{"formula": "CH2C(CH2)NH(a) → CH2C(CH2)N(a) + H(a) on the Si-terminated (111) face of NiSi2", "xc": "rev-vdW-DF2", "remark": "this method missed its lab check", "activation energy from the adsorbed reactant [eV]": 1.35}
{"formula": "surface reaction IrO(ads) → Ir(ads) + O(ads) on Ir(111)", "xc": "RPBE//rev-vdW-DF2", "remark": "a much lower path may exist", "activation energy from the adsorbed reactant [eV]": 2.01}
{"formula": "reaction Ta((CH3)3CN)(N(CH3)2)(NH)* → Ta((CH3)3CN)(N(CH3)2)N* + H* on N-terminated ε-TaN(10-11)", "xc": "rev-vdW-DF2", "remark": "this method missed its lab check", "activation energy from the adsorbed reactant [eV]": 1.02}
{"formula": "reaction Ru(Me-amd)(CO)* → Ru(Me-amd)* + CO* on Ru(10-15)", "case": "Me-amd: N,N'-dimethylacetamidinate", "xc": "RPBE//rev-vdW-DF2", "remark": "the top lies below the separated reactants or products", "activation energy from the adsorbed reactant [eV]": 0.09}
{"formula": "SiH3N(CH3)2* → SiH2N(CH3)2* + H* on O-precovered, Si-terminated tetragonal MoSi2(112) (12.1 O/nm²)", "case": "supercell area of 1.24 nm²", "xc": "optB88-vdW//rev-vdW-DF2", "remark": "the same calculation in rev-vdW-DF2 missed its lab check on clean surfaces' barriers; the surface itself rearranges; the layer has a lower arrangement that the search missed; may include a further rebuilding of the surface", "activation energy from the adsorbed reactant [eV]": 1.41}
{"formula": "CHCHCHCHCHCHCC* dissociation into CHCHCHCC* and CHCHCH* on Cu(111)", "xc": "rev-vdW-DF2", "remark": "this method missed its lab check", "activation energy from the adsorbed reactant [eV]": 1.45}
{"formula": "the reaction SiF4* → SiF3* + F* on Mo(110) precovered with 14.3 Si per nm²", "case": "1.12 nm² cell", "xc": "RPBE//rev-vdW-DF2", "activation energy from the adsorbed reactant [eV]": 1.27, "reverse barrier referenced to the products adsorbed separately [eV]": 1.14, "apparent activation barrier, referenced to the gas-phase reactant [eV]": 1.35}
{"formula": "the reaction Al(CH3)ClF* → Al(CH3)F* + Cl* on Al/Rh-terminated RhAl(110)", "xc": "RPBE//rev-vdW-DF2", "activation energy from the adsorbed reactant [eV]": 0.20, "apparent activation barrier, referenced to the gas-phase reactant [eV]": -0.78}
{"formula": "CH2NC(CH3)NC* → CHNC(CH3)NC* + H* on Co/Si-terminated CoSi(100)", "xc": "RPBE//rev-vdW-DF2", "activation energy from the adsorbed reactant [eV]": 0.96}
{"formula": "the reaction SiCl2F2* → SiClF2* + Cl* on Si/Ti-terminated C54-TiSi2(131) (axes a < b < c)", "xc": "optB88-vdW//rev-vdW-DF2", "remark": "the same calculation in rev-vdW-DF2 missed its lab check", "activation energy from the adsorbed reactant [eV]": 0.17, "apparent activation barrier, referenced to the gas-phase reactant [eV]": -0.61}
{"formula": "surface reaction CH3NHCHCH2_ads → CH3NHCCH2_ads + H_ads on single-crystal Rh(111)", "xc": "r2SCAN+rVV10//rev-vdW-DF2", "remark": "the same calculation in rev-vdW-DF2 missed its lab check; the slab's lower magnetic state isn't used", "activation energy from the adsorbed reactant [eV]": 0.55, "apparent activation barrier, referenced to the gas-phase reactant [eV]": -1.76}
{"formula": "elementary step SiHF2* → SiHF* + F* on the Ni-terminated (100) surface of δ-Ni2Si (axes b < a < c)", "xc": "rev-vdW-DF2", "remark": "this method missed its lab check", "activation energy from the adsorbed reactant [eV]": 1.00}
{"formula": "the reaction Ti(CH3)F3* → TiF3* + CH3* on Al-terminated Al3Ti(110)", "xc": "rev-vdW-DF2", "remark": "this method missed its lab check", "activation energy from the adsorbed reactant [eV]": 0.93}
{"formula": "cyclo[C(CH2CH3)(SiI3)CHCHCHCH]* decomposition to adsorbed ethylcyclopentadienyl and SiI3* over Ni/Si-terminated NiSi(111)", "xc": "rev-vdW-DF2", "remark": "this method missed its lab check; the saddle is mainly another motion than the bond's breaking; further bonds break past the saddle", "activation energy from the adsorbed reactant [eV]": 0.76, "apparent activation barrier, referenced to the gas-phase reactant [eV]": -1.12}
{"formula": "reaction C6H6* → cyclo[CCHCHCHCHCH]* + H* on Si-terminated Mo3Si(110)", "xc": "RPBE//rev-vdW-DF2", "remark": "the reactant is unbound in this method, so this means little", "activation energy from the adsorbed reactant [eV]": 1.06}
{"formula": "surface reaction SiCl3CH3_ads → SiCl2CH3_ads + Cl_ads on single-crystal W(110)", "xc": "RPBE//rev-vdW-DF2", "remark": "the reactant is unbound in this method, so this means little", "activation energy from the adsorbed reactant [eV]": 0.43}